DD-PBE0 on HSE06 geometries predicts that B on Si's site next to interstitial C in 4H-SiC (P63mc) (4H polytype, charge 0, spin 1/2, on the hexagonal site of Si, about Cs symmetry, nucleus: C with 4 Si at 1.87 to 1.89 Å, 4.29 Å from the atom with the most spin, mean of 2 alike) has a ¹³C isotropic hyperfine parameter a_iso of 11.4 MHz, a dipolar part of the ¹³C hyperfine interaction, (A∥ − A_iso)/2 of 1.24 MHz and a Voronoi spin population of the atom of 0.012 electrons.